DFT results

Compound; Space group; System; Method; Result; experiment
CaZrHf2O7; C2; -1% biaxial strain in the (001) plane; r2SCAN meta-GGA; softest optical mode frequency at q = 0 (negative if unstable) 37.88 cm^-1; -
Ti2TaMoNb2C6; #5; biaxial ε∥ = -1.5%, (001) plane; r2SCAN meta-GGA; softest optical mode frequency at q = 0 (negative if unstable) 86.31 cm^-1; -
Mg4AsPN6; #8; -; r2SCAN meta-GGA; "softest optical mode frequency at q = 0 (negative if unstable) 217.2 cm^-1; mean electronic dielectric constant ε∞ 4.178; zero-frequency electronic refractive index (directional average) 2.044"; -
ScAsO4; I41/a; -; r2SCAN meta-GGA; softest optical mode frequency at q = 0 (negative if unstable) 184.4 cm^-1; -
γ-Y2Si2O7; -; -; GGA-PBEsol; "softest optical mode frequency at q = 0 (negative if unstable) 65.41 cm^-1; mean electronic dielectric constant ε∞ 3.321; zero-frequency electronic refractive index (directional average) 1.822"; Y2Si2O7 (phase not stated): refractive index = 1.744 (at 589 nm, greatest principal value)
Zr4Mo4Al3Ga; #38; biaxial ε∥ = +2.4%, (001) plane; r2SCAN meta-GGA; softest optical mode frequency at q = 0 (negative if unstable) 33.01 cm^-1; -
V5Al; #65; -; PET-OMat-S (machine-learned potential); softest optical mode frequency at q = 0 (negative if unstable) 141.1 cm^-1; -
Al3NPAs; #44; -; GGA-PBEsol; "softest optical mode frequency at q = 0 (negative if unstable) 95.78 cm^-1; orientation-averaged phonon thermal conductivity at room temperature 19.92 W m⁻¹ K⁻¹; lattice thermal conductivity (κxx + κyy + κzz)/3 at room temperature with one isotope per element 19.92 W m⁻¹ K⁻¹"; -